Calculated properties

Crystal  Symmetry  Method  Theoretical lowest direct bandgap [eV]
CdZn3SSe3  Cm  HSE06  2.136